Calculated properties

r²SCAN gives NiCr₂V₃ in No. 123 a plasma frequency of 3.82 eV, a rms Fermi velocity of 3.19 ×10⁵ m/s, a resistivity times mean free path of 12.0 ×10⁻¹⁶ Ω m², a lowest plasma frequency of 3.26 eV, a highest plasma frequency of 4.07 eV and a resistivity times mean free path along best axis of 10.4 ×10⁻¹⁶ Ω m². r²SCAN predicts that Y₃CSb in No. 63 has a plasma frequency of 1.62 eV, a rms Fermi velocity of 1.89 ×10⁵ m/s, a resistivity times mean free path of 38.8 ×10⁻¹⁶ Ω m², a lowest plasma frequency of 1.10 eV, a highest plasma frequency of 2.18 eV and a resistivity times mean free path along best axis of 22.6 ×10⁻¹⁶ Ω m².